Compound  Space group  System  Method  Remark  Result
amorphous oxide with a metal composition of In:Ga:Zn = 1:4:1  -  O atom (bonded to 1 In and 2 Ga; 3.46 Å from the defect) at interstitial H (charge -1; as a hydroxyl; nearest metals Ga at 2.5 Å, Ga at 2.6 Å, In at 2.8 Å, Ga at 2.8 Å and Ga at 3.6 Å)  r²SCAN  not checked against measurements; a learned potential made the glass; metals trap two of the electrons, and in HSE06 such forms are almost never as stable as charge +1; without the cell's charged background, about 0.2 eV higher per unit of positive charge; with the core hole its sign may differ  initial-state O 1s core-level binding energy shift relative to the O average in the defect-free film -0.12 eV; O 1s BE shift (initial state only, same atom, defective minus pristine) 0.03 eV
one V atom on free-standing monolayer 1T-PtSe2 with one Pt vacancy  -  -  RPBE on r2SCAN+rVV10 geometries  the same calculation in r2SCAN+rVV10 missed its lab check; the top is a crossing of two electronic states  saddle-point energy for passing through, measured from the free-atom limit -2.48 eV; ΔE_TS for passing through the sheet (ref. adatom on pristine sheet) 0.00 eV
amorphous In-Ga-Zn oxide (In:Ga:Zn = 2:1:3)  -  nearest metal to an H on metal at interstitial H (charge -1)  LAK on r2SCAN geometries  such values missed their lab check, which had only other elements; a learned potential made the glass; some sites include a lasting rearrangement of the glass; most sites probably have a lower form  6-site mean of the magnitude of C_Q = eQV_zz/h for In-115 where the atom in question is In 331 MHz; smallest absolute ¹¹⁵In quadrupole coupling constant C_Q among 6 sites where the atom is In 118 MHz; upper end of the range of ¹¹⁵In C_Q magnitudes at 6 indium sites 466 MHz; site-to-site variation in the absolute ¹¹⁵In quadrupole coupling constant C_Q (1σ, 6 indium sites) 117 MHz; mean magnitude of the nuclear quadrupole coupling constant C_Q of ¹¹⁵In over the 3 sites bonded to 4 O and 1 H 355 MHz; mean magnitude of the nuclear quadrupole coupling constant C_Q of ¹¹⁵In over the 3 sites bonded to 5 O and 1 H 307 MHz
tantalum nitride  P-6m2  structure type WC, tensile axis ∥ [2-1-13], other σ_ij = 0  GGA-PBEsol  not checked against measurements; in r2SCAN an instability sets in before the peak  nominal tensile strain at the stress maximum 17.5 %